First-principles data

ZrTl4Te4 [C2/m], (1 1 0)-oriented surface, 12.1 Å film / HSE06 hybrid DFT / theoretical band gap 1.3 eV
SnZrCu4S6 [Cm] / HSE06 hybrid DFT / theoretical band gap 1.1 eV
Sc3Ca2Se6 [C2/m] / HSE06 hybrid DFT / theoretical band gap 0.0 eV
HfTiRh6In4 [Amm2] / TM / theoretical band gap 0.0 eV
MoV10 [C2/m] / r2SCAN+SOC / theoretical band gap 0.0 eV
Mo3As [Pm-3n] / WC / theoretical band gap 0.0 eV
CaPbBi2As2O12 [C2] / r2SCAN meta-GGA / theoretical band gap 1.4 eV
AlIn2Zr [I4/mmm], (1 0 0)-oriented surface, 6.2 Å film / HISS / theoretical band gap 0.0 eV